Calculated properties

| Formula | Symmetry | Theory | Atomic volume [Å³ per atom] |
|---|---|---|---|
| Zn2CuAg | P4/mmm | PET-OMAD-S (machine-learned potential) | 13.7 |
| FeMo2Mn | F-43m | PBEsol | 13.1 |